- melt-quenched amorphous InGaZnO4 (quench rate 270 K/ps), O atom (bonded to 2 In, 1 Ga and 1 Zn; 2.80 Å from the defect) at an O vacancy holding one H (charge -1; as H on metal; the missing O was bonded to 2 In and 2 Zn; nearest metals Zn at 1.9 Å, In at 2.0 Å, In at 2.5 Å, Zn at 2.8 Å and In at 3.5 Å): HSE06 on r2SCAN geometries (remark: such values missed their lab check; a learned potential made the glass; metals trap two of the electrons, and in HSE06 such forms are almost never as stable as charge +1; includes a lasting rearrangement of the glass; the sign means little, as η is near 1) ¹⁷O quadrupole coupling C_Q (eQV_zz/h) 2.73 MHz